CH3OH* dissociation to CH2OH* + H* on CO/Mo(321) with 9.0 CO species/nm², 1.11 nm² cell / rev-vdW-DF2 (remark: this method missed its lab check on clean surfaces' barriers; the layer has a lower arrangement that the search missed; the search may have missed a lower arrangement of the layer; any barrier to entering the layer is left out) / E_TS − E(gas-phase reactant): 0.00 eV
zinc oxide (ZnO), Ag on the Zn site (Ag_Zn), charge -1, no free-carrier scattering, 1e20 defects/cm³ / PBEsol (partly with r²SCAN force constants) + T-matrix and Boltzmann transport (remark: the same calculation in r2SCAN missed its lab check on dopants that give free carriers; the defect's scattering is probably a little low; the longest shear waves are probably too slow; rough, as an atom is too loosely held to be harmonic) / mean phonon-defect scattering rate at 0.5 THz (force-constant perturbation only): 0.20 ns⁻¹ / mean phonon-defect scattering rate at 1 THz (force-constant perturbation only): 33 ns⁻¹
a shorted capacitor of wurtzite AlN (0001) between Ru(0001) electrodes, 8 cation planes thick, hcp Ru strained to fit the film, abrupt single-domain model, with 1/3 H added for each outermost cation at its top interface / RPBE on r²SCAN+rVV10 geometries (remark: not checked against measurements) / areal energy difference ΔE/A (polarised up minus polarised down): -0.40 J m⁻²
indium phosphide (InP), vacancy on the In sublattice complexed with S on the P site (V_In–S_P), charge -2, atom: P with 3 In at 2.52 to 2.53 Å, 2.2 Å from the defect / HSE06 ΔSCF on r²SCAN geometries (remark: such values missed their lab check, which had only other elements; one k-point can split like atoms by about 0.3 eV) / ΔBE(P 2p) vs. defect-free bulk: -1.05 eV
reaction Ir(C2H4)2(Cp)* → Ir(cyclo[CCHCHCHCH])(C2H4)2* + H* on Ir(111) precovered with 3.7 NH per nm², 1.61 nm² cell / harmonic transition-state theory on RPBE//rev-vdW-DF2 (remark: the layer has a lower arrangement that the search missed; the layer rearranges into a lower form than its reference; the search may have missed a lower arrangement of the layer; may be too fast, as any rise to the separated fragments isn't counted) / log10 k_fwd (s⁻¹) at 200 °C: 4.8 / log10 k_fwd (s⁻¹) at 300 °C: 6.2 / log10 k_fwd (s⁻¹) at 400 °C: 7.1
silicon (Si), substitutional N atom complexed with a substitutional Ge atom (N_Si–Ge_Si), net spin 0 μB at charge +1 and 1 μB at charge 0 / DFT (r2SCAN) (remark: such values missed their lab check) / Franck–Condon relaxation energy in charge state +1 after a vertical transition from charge state 0: 0.18 eV / Huang–Rhys S of the final charge state +1 after a vertical transition at the geometry of charge state 0: 13 / effective vibrational energy ħΩ of the charge +1 state along the +1/0 configuration coordinate: 14 meV / Franck–Condon relaxation energy in charge state 0 after a vertical transition from charge state +1: 0.37 eV / Huang–Rhys S of the final charge state 0 after a vertical transition at the geometry of charge state +1: 20 / effective vibrational energy ħΩ of the charge 0 state along the +1/0 configuration coordinate: 19 meV
monoclinic hafnium oxide (P21/c), Sr on the Hf site complexed with C on the O site (Sr_Hf–C_O), charge -1, spin 1/2, on the O site with 3 Hf at a mean 2.08 Å, about C1 symmetry, nucleus: Hf with 7 O at 2.04 to 2.23 Å, 3.11 Å from the atom with the most spin / DD-PBE0 on HSE06 geometries / integrated spin magnetization in the atom's Voronoi volume: 0.010 electrons
a-GaZnO (Ga:Zn = 5:1), O atom (bonded to 3 Ga; 3.43 Å from the defect) at interstitial H (charge -1; as a hydroxyl; nearest metals Ga at 2.4 Å, Zn at 2.5 Å, Zn at 2.5 Å, Ga at 2.6 Å and Ga at 2.7 Å) / DFT (r2SCAN) (remark: such values missed their lab check; a learned potential made the glass; metals trap two of the electrons; includes a lasting rearrangement of the glass) / ¹⁷O quadrupolar coupling constant C_Q: 4.81 MHz / EFG asymmetry parameter η: 0.31
amorphous InGaZnO4 with 6.9 OH per nm², F atom (in F4Mo; bonded to Mo; accepting an H bond from O; one of 2 alike) of the adsorbed product of the step O-H* + O-MoF5* → (O)2MoF4* + HF (earlier: MoF6 binds at O-H and loses F as HF), coverage 0.86 per nm² / r²SCAN+rVV10 (remark: one small patch, and a learned potential made the glass; the surface is metastable, as it has a lower form; the product may have lower forms) / fluorine–molybdenum bond length: 1.94 Å / d(H···A) of the H-bond accepted from O: 1.89 Å / perpendicular height above the outermost heavy atom of the adsorbate-free substrate: 0.6 Å
aluminum nitride (AlN) (P63mc), periodically ordered alloy containing 1 B_Al per 8 Al lattice sites, wurtzite structure, neutral Al7BN8 cell of symmetry P3m1, in tension along [0001], other stresses relaxed / DFT (r2SCAN) (remark: the structure may change to another form before the highest stress) / lateral strain normal to both the tensile axis and [2-1-10] at 19.1% elongation: -1.8 % / lateral strain normal to both the tensile axis and [2-1-10] at 20.3% elongation: -1.7 % / lateral strain normal to both the tensile axis and [2-1-10] at 21.6% elongation: -1.6 %
a-GaZnO (Ga:Zn = 1:1), O vacancy (charge +1; the missing O was bonded to 2 Ga and 1 Zn; nearest metals Ga at 1.6 Å, Ga at 2.0 Å, Zn at 2.4 Å, Zn at 3.1 Å and Zn at 3.2 Å) / HSE06 on r²SCAN geometries (remark: not checked against measurements; a learned potential made the glass; this form is never the stable one in HSE06) / RMS field spread σ_B of the whole In, Ga and H EPR hyperfine pattern about its center of gravity: 71.3 mT / standard deviation of the full EPR spectrum due to In, Ga and H hyperfine splittings excluding the largest-contributing nucleus: 2.2 mT / normalized participation ratio of the spin density (~160-atom cell): 0.036
clean β-Mo2N(001), etch step *NH + HF(g) → F (on 1 Mo) + *NH-H (HF splitting its H-F bond; once the site has reacted with 1 HF), 1.44 nm² cell / RPBE//r²SCAN+rVV10 (remark: not checked against measurements; a higher saddle may lie on the way; its electronic state is in doubt; r2SCAN+rVV10's magnetism here may be an artefact; the saddle covers only a later part of the step; the saddle covers only part of the step; the surface is metastable, as it has a lower form) / backward reaction barrier: 1.39 eV
reactant complex of the gas-phase ligand exchange BCl3 + Si(CH3)3(N(CH3)2) → BCl2N(CH3)2 + SiCl(CH3)3, singlet / ωB97X-D3(BJ) / molar entropy at 298 K and 1 bar referenced to the isolated reactants: -211.0 J/(mol K) / Hirshfeld partial charge summed over the first reactant's atoms: -0.35 e
Rh_i in amorphous Na2Si2O5, Fermi level at mid-gap / r²SCAN+rVV10 on r²SCAN geometries (remark: not checked against measurements; a learned potential made the glass) / minimum-energy charge state q: 1 e
bare W(110), reaction Pt(MeCp)Me3 → Pt(MeCp)Me2* + Me* (dissociative adsorption), 1.13 nm² cell / r²SCAN+rVV10 (remark: crowded by its periodic images) / ZPE correction to the apparent activation barrier, measured from the separated reactants: -0.08 eV
1.4×10²¹ cm⁻³ Mg-doped GaAlAs2 (P-4m2 host, Al-site dopant fraction 12.5%), ordered alloy, periodic array of neutral dopants, at the undoped r2SCAN lattice, no spin-orbit coupling / DFT (r2SCAN) (remark: the same calculation in HSE06 missed its lab check) / absorption-edge blueshift: 0.300 eV / hole optical effective mass: 0.550 m_e / Drude plasma frequency: 1.85 eV